Calculated properties

orthorhombic Ti₂CTeSe (space group Cmcm, No. 63)
functional: r²SCAN+rVV10
remark: doubtful: it includes the strain energy of another functional's geometry
formation enthalpy: -0.70 eV atom⁻¹

monoclinic NbWO₄ (space group Cm, No. 8)
functional: DFT (LDA)
remark: doubtful: it includes the strain energy of another functional's geometry
formation enthalpy: -2.50 eV atom⁻¹